First-principles data

Task: estimate the r2SCAN+U+rVV10 result for O1-NiO<sub>2</sub> (P-3m1, #164).
Answer: density 5.21 g/cm^3 and E<sub>hull</sub> (compound itself excluded from the hull) 156 meV per atom

Task: estimate the r²SCAN result for Fe<sub>2</sub>TaGa intermetallic (Fm-3m, #225).
Answer: density 11.30 g/cm^3, cohesive energy (E<sub>coh</sub>) 5.18 eV per atom and DOS(E<sub>F</sub>) 0.399 per eV per atom

Task: estimate the r2SCAN+D4 result for Nb<sub>8</sub>TaC<sub>3</sub>P<sub>5</sub>SBr (P3m1, #156).
Answer: density 7.09 g/cm^3, E<sub>hull</sub> (compound itself excluded from the hull) 44 meV per atom and DOS(E<sub>F</sub>) 0.29 per eV per atom

Q: What does r2SCAN+D4 give for Hf2Te7 (P21/m)?
A: The density is 7.00 g/cm^3 and the E<sub>hull</sub> (compound itself excluded from the hull) is 31 meV per atom.

Q: What does r2SCAN+rVV10 give for Na<sub>2</sub>Au intermetallic (I4/mcm, #140)?
A: The density is 5.50 g/cm^3, the E<sub>hull</sub> (compound itself excluded from the hull) is -8 meV per atom, the cohesive energy (E<sub>coh</sub>) is 2.26 eV per atom and the DOS(E<sub>F</sub>) is 0.29 per eV per atom.

Q: What does r2SCAN+rVV10 give for ordered MgTe<sub>0.5</sub>Se<sub>0.5</sub> (P6<sub>3</sub>/mmc, #194)?
A: The density is 4.58 g/cm^3 and the cohesive energy (E<sub>coh</sub>) is 3.41 eV per atom.

Task: estimate the r²SCAN result for Co<sub>2</sub>Ni<sub>2</sub>N (cobalt nickel nitride) (Pmma, #51).
Answer: density 8.24 g/cm^3, E<sub>hull</sub> (compound itself excluded from the hull) 106 meV per atom, cohesive energy (E<sub>coh</sub>) 4.63 eV per atom and DOS(E<sub>F</sub>) 0.47 per eV per atom

Q: What does r2SCAN+U give for Fe2Cr3O12 (R-3)?
A: The density is 2.98 g/cm^3 and the E<sub>hull</sub> (compound itself excluded from the hull) is -25 meV per atom.